Computed values

| Formula | Symmetry | Case | Functional | Remark | Result |
|---|---|---|---|---|---|
| ZnCo3 | P-6m2 | - | PBEsol+DMFT | - | maximum dynamically screened moment of a d shell in the paramagnetic state 0.734 Bohr magnetons; maximum equal-time d-shell moment 1.616 Bohr magnetons |
| AlV3Zr2 | R-3m | - | PBEsol+DMFT | - | maximum dynamically screened moment of a d shell in the paramagnetic state 0.508 Bohr magnetons; maximum equal-time d-shell moment 1.984 Bohr magnetons |
| Cr4TaTi | F-43m | - | PBEsol+DMFT | - | maximum dynamically screened moment of a d shell in the paramagnetic state 0.158 Bohr magnetons; maximum equal-time d-shell moment 1.974 Bohr magnetons |
| AlCoMn2 | F-43m | substitutional W impurity at the Co site, W doping level: 25% | PBEsol+DMFT | - | maximum dynamically screened moment of a d shell in the paramagnetic state 3.003 Bohr magnetons; maximum equal-time d-shell moment 3.304 Bohr magnetons |
| Sn2Ir2Mg | - | (10-10) film, about 12 Å thick, orientation given in the ordered crystal's axes, with ruthenium in place of the outermost iridium | PBEsol+DMFT | - | maximum dynamically screened moment of a d shell in the paramagnetic state 0.287 Bohr magnetons; maximum equal-time d-shell moment 1.456 Bohr magnetons; m*/m_band 1.181 |
| Ga2Mn2Si(10-10) surface | P-3m1 | slab thickness = 10.4 Å | PBEsol+DMFT | - | maximum dynamically screened moment of a d shell in the paramagnetic state 3.424 Bohr magnetons; maximum equal-time d-shell moment 3.582 Bohr magnetons |
| AlRhFeHf | F-43m | - | PBEsol+DMFT | - | maximum dynamically screened moment of a d shell in the paramagnetic state 0.052 Bohr magnetons; maximum equal-time d-shell moment 1.630 Bohr magnetons |
| Cu2AgCo2 | R-3m | substitutional Li impurity at the Ag site, substituted fraction x = 1/7 | PBEsol+DMFT | - | maximum dynamically screened moment of a d shell in the paramagnetic state 1.036 Bohr magnetons; maximum equal-time d-shell moment 1.683 Bohr magnetons |
| AlNiTa4 | P4/mcc | substitutional Sn impurity at the Al site, substituted fraction x = 1/4 | PBEsol+DMFT | - | maximum dynamically screened moment of a d shell in the paramagnetic state 0.063 Bohr magnetons; maximum equal-time d-shell moment 1.089 Bohr magnetons |
| CaLaCo4P4 | P4/mmm | - | PBEsol+DMFT | - | maximum dynamically screened moment of a d shell in the paramagnetic state 0.346 Bohr magnetons; maximum equal-time d-shell moment 1.398 Bohr magnetons; m*/m_band 1.585 |
| CoIrMnGe | F-43m | substitutional Sn impurity at the Ge site, Sn doping level: 12.5% | PBEsol+DMFT | - | maximum dynamically screened moment of a d shell in the paramagnetic state 3.584 Bohr magnetons; maximum equal-time d-shell moment 3.734 Bohr magnetons |
| VMn2Zn | P4/mmm | - | PBEsol+DMFT | - | maximum dynamically screened moment of a d shell in the paramagnetic state 1.313 Bohr magnetons; maximum equal-time d-shell moment 2.340 Bohr magnetons; m*/m_band 2.564 |
| V3WSeTe7 | R3m | neutral Se-on-Te antisite (site 7 of 7), calculated in a cell of 36 atoms | PBEsol+DMFT | - | maximum dynamically screened moment of a d shell in the paramagnetic state 0.795 Bohr magnetons; maximum equal-time d-shell moment 1.998 Bohr magnetons |
| FeWMnB2 | Cmmm | - | PBEsol+DMFT | - | maximum dynamically screened moment of a d shell in the paramagnetic state 0.895 Bohr magnetons; maximum equal-time d-shell moment 2.122 Bohr magnetons; m*/m_band 2.050 |
| Y2Fe2CSn2 | C2/m | - | PBEsol+DMFT | - | maximum dynamically screened moment of a d shell in the paramagnetic state 0.286 Bohr magnetons; maximum equal-time d-shell moment 1.776 Bohr magnetons; m*/m_band 1.306 |
| Ni4Pt2Co | - | (100) film, ~8 Å thick, indexed on the ordered crystal's axes | PBEsol+DMFT | - | maximum dynamically screened moment of a d shell in the paramagnetic state 1.664 Bohr magnetons; maximum equal-time d-shell moment 1.929 Bohr magnetons; m*/m_band 3.622 |
| AlNi5 | P-62m | - | PBEsol+DMFT | - | maximum dynamically screened moment of a d shell in the paramagnetic state 0.187 Bohr magnetons; maximum equal-time d-shell moment 1.018 Bohr magnetons; m*/m_band 1.845 |
| CoFe2Se4 | C2/m | (010) surface, 3.5 Å film | PBEsol+DMFT | - | maximum dynamically screened moment of a d shell in the paramagnetic state 1.245 Bohr magnetons; maximum equal-time d-shell moment 2.207 Bohr magnetons; m*/m_band 2.308 |
| TiWO4 | Pmc21 | substitutional N impurity at the O site (next to 2 W), substituted fraction x = 1/16 | PBEsol+DMFT | - | maximum dynamically screened moment of a d shell in the paramagnetic state 0.065 Bohr magnetons; maximum equal-time d-shell moment 1.231 Bohr magnetons |
| Co2LaBP | I4mm | substitutional K impurity at the La site, substituted fraction x = 1/5 | PBEsol+DMFT | - | maximum dynamically screened moment of a d shell in the paramagnetic state 0.132 Bohr magnetons; maximum equal-time d-shell moment 1.399 Bohr magnetons |
| AlMn8CrTa2 | P3m1 | neutral Mn vacancy (next to 6 Mn), calculated in a cell of 36 atoms | PBEsol+DMFT | - | maximum dynamically screened moment of a d shell in the paramagnetic state 2.328 Bohr magnetons; maximum equal-time d-shell moment 3.041 Bohr magnetons |
| Ni3PtCo2 | Amm2 | - | PBEsol+DMFT | - | maximum dynamically screened moment of a d shell in the paramagnetic state 1.299 Bohr magnetons; maximum equal-time d-shell moment 1.777 Bohr magnetons; m*/m_band 2.609 |
| Cu2La2O5 | C2/m | - | PBEsol+DMFT | doubtful: the run may have ended in a false, metastable or unconverged electronic or spin state | maximum dynamically screened moment of a d shell in the paramagnetic state 0.464 Bohr magnetons; m*/m_band 4.043 |
| Sn3NiPt2La3(10-10) surface | P-62m | slab thickness = 6.6 Å | PBEsol+DMFT | - | maximum dynamically screened moment of a d shell in the paramagnetic state 0.080 Bohr magnetons; maximum equal-time d-shell moment 1.004 Bohr magnetons; m*/m_band 1.051 |
| Rh3Fe2Cr | Cmmm | - | PBEsol+DMFT | - | maximum dynamically screened moment of a d shell in the paramagnetic state 2.269 Bohr magnetons; maximum equal-time d-shell moment 2.646 Bohr magnetons |
| CsCl-type iron monoaluminide | - | - | PBEsol+DMFT | - | maximum dynamically screened moment of a d shell in the paramagnetic state 0.559 Bohr magnetons; maximum equal-time d-shell moment 1.721 Bohr magnetons |
| CoFeP4 | P2/m | neutral Co vacancy, calculated in a cell of 24 atoms | PBEsol+DMFT | - | maximum dynamically screened moment of a d shell in the paramagnetic state 0.280 Bohr magnetons; maximum equal-time d-shell moment 1.601 Bohr magnetons |
| NiCoHf2Si2 | R3m | - | PBEsol+DMFT | - | maximum dynamically screened moment of a d shell in the paramagnetic state 0.313 Bohr magnetons; maximum equal-time d-shell moment 1.390 Bohr magnetons |
| Au4Mo | I4/m | - | PBEsol+DMFT | - | maximum dynamically screened moment of a d shell in the paramagnetic state 1.698 Bohr magnetons; maximum equal-time d-shell moment 2.464 Bohr magnetons |
| VMo3Se4Te4 | P1 | - | PBEsol+DMFT | - | maximum dynamically screened moment of a d shell in the paramagnetic state 0.426 Bohr magnetons; maximum equal-time d-shell moment 1.889 Bohr magnetons |
| VNbI6 | P-31m | neutral Li at an interstitial site, calculated in a cell of 24 atoms | PBEsol+DMFT | - | maximum dynamically screened moment of a d shell in the paramagnetic state 2.834 Bohr magnetons; maximum equal-time d-shell moment 3.021 Bohr magnetons |
| AgNi4Nb | F-43m | - | PBEsol+DMFT | - | maximum dynamically screened moment of a d shell in the paramagnetic state 0.089 Bohr magnetons; maximum equal-time d-shell moment 1.771 Bohr magnetons; m*/m_band 1.490 |